First-principles data

Compound & Space group & Case & Functional & EA [eV] \\
\hline
In$_2$AlAs$_2$Sb(010) surface & Cm & 4.3-Å-thick slab & TASK & 3.12 \\
Cd$_4$HgTe$_5$(010) surface & Cm & 9.2-Å-thick slab & WC & 3.87 \\
KBr3 & P-1 & (010) surface, 12.3 Å film & HSE12 & 4.58 \\
LuCuO2 & R-3m & (11-20) surface, 5.1 Å film & HSE06 hybrid DFT & 1.78 \\
Pb$_2$CdSe$_3$(10-10) surface & P-3m1 & 10.9-Å-thick slab & vdW-DF-C09 & 4.07 \\
CmCl$_3$(0001) surface & P6$_3$/m & 8.2-Å-thick slab & r2SCAN meta-GGA & 3.96 \\
InAlSe$_2$(11-20) surface & R3m & 3.7-Å-thick slab & HSE06 hybrid DFT & 4.61 \\
MgZnO$_2$(100) surface & Pna2$_1$ & 11.3-Å-thick slab & GGA-PBEsol & 3.70 \\
Cu$_2$GeS$_3$(010) surface & Fdd2 & 16.7-Å-thick slab & mBEEF & 4.75 \\
Te$_2$As$_2$S & P-1 & 2D sheet, 1 layer thick & mBEEF & 5.00 \\
Zn$_5$S$_2$SeTe$_2$(100) surface & I-4m2 & 6.1-Å-thick slab & HSE06 hybrid DFT & 3.41 \\
CdCo$_2$F$_6$(10-10) surface & P-31m & 13.4-Å-thick slab & GGA-PBEsol & 4.96 \\
MnIrCl6 & C2 & sheet, 1 layer & rev-vdW-DF2 & 6.17 \\
SrCa2O3 & P-3m1 & (10-10) surface, 9.0 Å film & HSE06 hybrid DFT & 2.16 \\
SrHN & Cmcm & (100) surface, 12.9 Å film & TM & 1.42 \\
SrSiV$_2$O$_8$(10-10) surface & P-3 & 13.8-Å-thick slab & HISS & 4.66 \\
In$_4$P$_3$As(11-20) surface & P3m1 & 6.3-Å-thick slab & HISS & 4.00 \\
Zr$_3$S$_2$Se$_3$Te & - & 2D sheet & r2SCAN meta-GGA & 5.07 \\
InAl$_4$P$_2$As$_3$(010) surface & Cm & 4.0-Å-thick slab & GGA-PBEsol & 3.79 \\
Fe$_2$HfF$_8$(110) surface & I-42m & 7.0-Å-thick slab & r²SCAN+rVV10 & 4.77 \\
GeTe2 & I-42d & (110) surface, 8.2 Å film & HSE06 hybrid DFT & 4.07 \\
Li$_6$AsSb(11-20) surface & P-6m2 & 9.0-Å-thick slab & HSE06 hybrid DFT & 2.95 \\
Cu2SnS2Se & Cmc21 & (110) surface, 17.3 Å film & N12-SX & 4.55 \\
KScSe$_2$(11-20) surface & R-3m & 9.9-Å-thick slab & GGA-PBEsol & 3.08 \\
In2Al3P2As3 & C2 & (100) surface, 18.2 Å film & r2SCAN meta-GGA & 3.42 \\
MgSeO$_4$(100) surface & I-4 & 5.4-Å-thick slab & r2SCAN meta-GGA & 3.93 \\
Si4C3Ge & Pmc21 & (010) surface, 11.3 Å film & HSE06 hybrid DFT & 4.45 \\
Ca$_2$HfO$_4$(100) surface & Pbam & 14.2-Å-thick slab & r²SCAN+SOC & 2.99 \\
Tl$_4$ZrSe$_4$ & C2/m & 2D sheet, number of layers: 2 & DFT-LDA & 3.72 \\
MgSO$_4$(100) surface & I-4 & 10.4-Å-thick slab & r²SCAN+D3(BJ) & 2.98 \\
Pb5Se4Te & Immm & (010) surface, 9.3 Å film & DFT-LDA & 4.03 \\
Ga$_3$PAs$_2$(110) surface & C222$_1$ & 15.9-Å-thick slab & WC & 3.96 \\